Simulation summary

At the DFT (PBEsol) level, SrCaIn2Al2Te5Se3 (P1) (remark: doubtful) shows a hole mass (harmonic mean over directions) of 0.591 m_e.
According to r²SCAN+rVV10, TaNbSnO₆ (#8) (remark: doubtful: it includes the strain energy of another functional's geometry) has an energy of mixing from Ta2SnO6 and Nb2SnO6 in the C2/m structure of -3.635 meV/atom.
According to vdW-DF2, the (100) surface plane of Y₂RuF₂ (#139) (d_slab = 12.2 Å) has a work function of 3.60 eV.
According to optPBE-vdW, CsCaSbCl6 (P312) has a calculated smallest direct gap of 3.590 eV.
At the r²SCAN+D3(BJ) level, K₂In₂I₅Br (#1) shows a volume of 42.0 Å³/atom.
At the HSE06 hybrid DFT level, the (010) surface plane of ordered NaCl₀.₈Br₀.₂ (#12) (d_slab = 8.0 Å) shows a surface energy of 0.31 J/m2.
According to DFT (PBEsol), neutral antisite Zn on the Ni sublattice in YNi₄Zn₈ (#12) (26-atom supercell) has a density of states within about 0.4 eV of the Fermi level of 0.487 states/eV per atom.
According to r2SCAN meta-GGA, substitutional Na on the Ti site in geikielite (MgTiO₃) (on 1 of 8 sublattice sites) has a net spin moment of the cell of 3 μB and a largest spin moment on one atom of 0.645 μB.
At the r2SCAN meta-GGA level, substitutional Mg on the Ti site in ScHf₂Zr₄Ti (#123) (on 1 of 4 sublattice sites) shows a density of states within about 0.4 eV of the Fermi level of 1.326 states/eV per atom.
According to DFT (PBEsol), a neutral missing As atom (site 6 of 6) in Al₇As₆Sb (#160) (42-site supercell, all Δμ = 0 relative to the elemental phases) has a formation energy of 3.31 eV.
At the DFT (PBEsol) level, Y5W2S12 (C2/m) shows a volume of 22.0 Å³/atom.
According to rVV10, Li₅PbNb₂O₈ (#3) (close dopant pair) (remark: doubtful: the moment doesn't fit the electron count, so bands are partly filled on this k-mesh) has a net spin moment of the cell of 0.665 μB and a largest spin moment on one atom of 0.162 μB.